When tellurium incorporated on the arsenic sublattice in zinc-blende InAs (+1 charge state, 1 × 10²⁰ defects per cm³, excluding phonon scattering by free carriers) is calculated with HSE06 (partly with r²SCAN force constants) + T-matrix and Boltzmann transport (remark: the same calculation in r2SCAN missed its lab check on dopants that give free carriers; the defect's scattering is probably a little low), the κL reduction at 300 K is 28 % and the increase in inverse thermal conductivity at 300 K is 14 m K/kW.
We ran r²SCAN + T-matrix and Boltzmann transport on magnesium in an interstitial position in 4H-SiC in P6_3mc, No. 186 (4H phase, 1 × 10^20 cm^-3 of defects with charge +2, ignoring scattering by free carriers, mean over crystal directions) (remark: this method missed its lab check on dopants that give free carriers; the defect's scattering is probably a little low) and found that its κL reduction at 300 K is 37 % and its increase in inverse thermal conductivity at 300 K is 1.4 m K/kW.
We ran r²SCAN + T-matrix and Boltzmann transport on arsenic incorporated on the aluminum sublattice in alpha-Al2O3 (charge state 0, defect concentration 1×10²⁰ cm⁻³, orientational average) (remark: this method missed its lab check) and found that its κL reduction at 300 K is 25 % and its increase in inverse thermal conductivity at 300 K is 8.6 m K/kW.
When silicon incorporated on the tin sublattice in rutile SnO2 in P4_2/mnm, No. 136 (charge state 0, defect concentration 1×10²⁰ cm⁻³, orientational average) is calculated with PBEsol (partly with r²SCAN force constants) + T-matrix and Boltzmann transport (remark: the same calculation in r2SCAN missed its lab check), the κL reduction at 300 K is 18 % and the increase in inverse thermal conductivity at 300 K is 5.8 m K/kW.
We ran HSE06 (partly with r²SCAN force constants) + T-matrix and Boltzmann transport on hafnium incorporated on the germanium sublattice in zinc-blende GeSi (ordered configuration, 1×10²⁰ cm⁻³ neutral defects, Hf displaced from the lattice site on relaxation) (remark: the same calculation in r2SCAN missed its lab check; from a small supercell, whose images affect the defect strongly; the real, disordered material conducts heat much less well) and found that its κL reduction at 300 K is 78 % and its increase in inverse thermal conductivity at 300 K is 26 m K/kW.
When boron incorporated on the aluminum sublattice in zinc-blende AlAs in F-43m, No. 216 (1 × 10²⁰ neutral defects per cubic centimeter) is calculated with HSE06 (partly with r²SCAN force constants) + T-matrix and Boltzmann transport (remark: the same calculation in r2SCAN missed its lab check), the κL reduction at 300 K is 44 % and the increase in inverse thermal conductivity at 300 K is 7.9 m K/kW.
We ran r²SCAN + T-matrix and Boltzmann transport on molybdenum incorporated on the gallium sublattice in zinc-blende GaAs (charge state +1, 2 unpaired electrons, free-carrier scattering neglected, defect concentration 1 × 10²⁰ cm⁻³) (remark: this method missed its lab check on dopants that give free carriers; the defect's scattering is probably a little low; leaves out scattering by the defect's spin or reorientation) and found that its κL reduction at 300 K is 24 % and its increase in inverse thermal conductivity at 300 K is 7.5 m K/kW.
When Er on Mg's site in MgO in Fm-3m (charge +1, no free-carrier scattering, 1e20 defects/cm³) is calculated with r²SCAN + T-matrix and Boltzmann transport (remark: this method missed its lab check on dopants that give free carriers; the defect's scattering is probably a little low), the κL reduction at 300 K is 32 % and the increase in inverse thermal conductivity at 300 K is 8.6 m K/kW.
We ran PBEsol (partly with r²SCAN force constants) + T-matrix and Boltzmann transport on phosphorus incorporated on the aluminum sublattice in wurtzite AlN (charge state 0, defect concentration 1×10²⁰ cm⁻³, orientational average) (remark: the same calculation in r2SCAN missed its lab check) and found that its κL reduction at 300 K is 61 % and its increase in inverse thermal conductivity at 300 K is 4.9 m K/kW.
We ran r²SCAN + T-matrix and Boltzmann transport on titanium incorporated on the gallium sublattice in rhombohedral ZnInGaO4 in R3m, No. 160 (ordered cell, q = +1, no phonon-electron scattering, n_def = 1e20 cm⁻³, isotropic average) (remark: this method missed its lab check on dopants that give free carriers; the defect's scattering is probably a little low; the real, disordered material conducts heat much less well; probably a little high, from the phonon mesh) and found that its κL reduction at 300 K is 2.8 % and its increase in inverse thermal conductivity at 300 K is 1.2 m K/kW.
When substitutional lanthanum in cubic C in Fd-3m, No. 227 (+1 charge state, 1 × 10²⁰ defects per cm³, excluding phonon scattering by free carriers) is calculated with PBEsol (partly with r²SCAN force constants) + T-matrix and Boltzmann transport (remark: the same calculation in r2SCAN missed its lab check on dopants that give free carriers; from a small supercell, whose images affect the defect strongly), the κL reduction at 300 K is 84 % and the increase in inverse thermal conductivity at 300 K is 2.3 m K/kW.
When substitutional molybdenum in diamond-cubic Ge (neutral charge state, spin moment 2 μB, defect density 1×10²⁰ cm⁻³) is calculated with r²SCAN + T-matrix and Boltzmann transport (remark: this method missed its lab check; leaves out scattering by the defect's spin or reorientation), the κL reduction at 300 K is 32 % and the increase in inverse thermal conductivity at 300 K is 7.7 m K/kW.